DFT results

compound; symmetry; system; method; remark; result
PbBi2MgTi2O9; P3c1, #158; gap: HSE06, wavelength: 450, thickness: 500; r2SCAN with independent particles and HSE06's gap, where absorption reaches 1 per μm; -; photon energy at α = 1 × 10⁴ cm⁻¹ 4.11 eV
Rb3BaYZrSb4; P1; -; an independent-particle absorption spectrum (r2SCAN, shifted to HSE06's gap); -; "photon energy at α = 1 × 10⁴ cm⁻¹ 1.34 eV; Δn(ω→0) in the IPA 0.389; difference in optical absorption threshold between polarizations 0.59 eV; index of refraction n(λ → ∞) at the independent-particle level 2.66; IPA optical dielectric constant 7.09; theoretical maximum solar cell efficiency for a film 100 nm thick 22.3 %"
chalcopyrite ZnSiAs2; I-42d, #122; -; r2SCAN+rVV10 with independent particles and HSE06's gap, where absorption reaches 1 per μm; 0.51 eV above the gap; photon energy at α = 1 × 10⁴ cm⁻¹ 2.26 eV
ZrO(O2); P21/m, #11; -; r2SCAN with independent particles and G0W0's gap, where absorption reaches 1 per μm; by direct transitions alone, 0.22 eV above the indirect gap; photon energy at α = 1 × 10⁴ cm⁻¹ 6.32 eV